Task: estimate the optB88-vdW result for Mo$_{2}$ReSSe$_{5}$ (Cm).
Answer: density of states within about 0.2 eV of the Fermi energy 0.533 states/eV per atom

Task: estimate the r²SCAN result for SiGe (R3).
Answer: length of lattice vector a 9.608 Å and c 5.882 Å

Q: What does GGA-PBEsol give for a thin (100)-oriented layer of YbCu$_{2}$Si$_{2}$ (ytterbium copper silicide) (about 8 Å thick, with Ag for the outermost Cu)?
A: The ⟨d$_{NN}$⟩ is 2.459 Å, the thickness excluding van der Waals radii is 6.286 Å and the substituent–host nearest-neighbor distance in the film is 2.400 Å.

Q: What does PBE0 give for neutral V$_{N}$ in RbC$_{2}$N$_{2}$I$_{3}$ (Pmmn) (32-atom cell)?
A: The calculated highest occupied to lowest unoccupied eigenvalue gap is 2.396 eV and the cell spin magnetic moment is 1 Bohr magnetons.